With HSE06-D3(BJ)//r²SCAN+rVV10 with a ωB97M-V cluster correction, we obtain for the reaction Ge2H6(g) + Cl* → GeH3* + GeH3Cl(g) (exchange with a surface group; the two bonds swap partners) at a surface Si atom that is rebonded to a step on Si(001)-(2×1):Cl with rebonded SB steps (4.73 nm² surface cell) (remark: not checked against measurements) an adsorption energy before reaction (negative if bound) of -0.40 eV.
Calculations on the etch step (*O)3Si(NH2) + HCl(g) → (*O)2SiCl(NH2) + *OH (HCl breaking the Si-O back bond) on α-cristobalite SiO₂(101) slab terminated by 4.9 single Si–OH groups per nm² of surface (1.63 nm² surface cell) with rev-vdW-DF2//r²SCAN+rVV10 (remark: not checked against measurements) yield an adsorption energy before reaction (negative if bound) of -0.35 eV, a reaction energy (from the separated reactants to the product) of 1.08 eV and a reaction energy (from the separated reactants to the product, at the best site found) of 0.10 eV.
With rev-vdW-DF2//r²SCAN+rVV10, we obtain for the etch step (*Si)2GeCl2 + Cl2(g) → (*Si)GeCl3 + *SiCl (Cl2 breaking the Ge-Si back bond; once the site has reacted with 1 Cl2) on Si₀.₅Ge₀.₅(100)-(2×1), with one Cl on each dimer atom (Ge site, starting bonds (Å): Cl 2.14, Cl 2.24, Si 2.37, Si 2.46, cell 1.22 nm²) (remark: not checked against measurements; includes the strain of a crowded layer; one random arrangement of the alloy) an adsorption energy before reaction (negative if bound) of -0.19 eV and a reaction energy (from the separated reactants to the product) of -2.23 eV.
With r²SCAN+rVV10, we obtain for the reaction Ge2H6(g) → GeH3* + GeH3* (dissociative adsorption) at the two atoms of one dimer (bare Si and bare Si) on H-passivated Si(001)-2×1, except at the reaction site, with a single subsurface C atom just below that site (2.36 nm² surface cell) (remark: not checked against measurements) an adsorption energy before reaction (negative if bound) of -0.54 eV and a reaction energy (from the separated reactants to the product) of -2.68 eV.